At the r2SCAN + T-matrix and Boltzmann transport level, Se_C in 4H-silicon carbide (4H structure, h site of the C sublattice, 1e20 uncharged defects per cm³, single-mode RTA at 300 K) (remark: this method missed its lab check) shows a cut-off frequency below which phonon modes account for 50% of the lattice heat conduction of 2.4 THz and a phonon MFP at 50% thermal conductivity accumulation of 1700 nm.